First-principles data

MoSi2-type FeAl2 [I4/mmm] / DFT (r2SCAN) / largest site-resolved magnetic moment 0.90 Bohr magnetons / μ_0M_s 0.00 T / abs((N_↑ − N_↓)/(N_↑ + N_↓)) at EF 0.00 % / energetic preference for ferromagnetism over the lowest-lying alternative ordering -18 meV per magnetic atom
Hf2N2Ti [Immm, orthorhombic] / DFT (r2SCAN) / net magnetization 0.0 μ_B/atom
cuprous ferrite (11-20) covered by tantalum(110) / r2SCAN+rVV10 / shortest interatomic distance across the interface 2.00 Å / interface dipole potential 0.588 eV
tin(100) coating on yttrium fluoride (111) / r2SCAN+rVV10 / interlayer distance at the interface 2.50 Å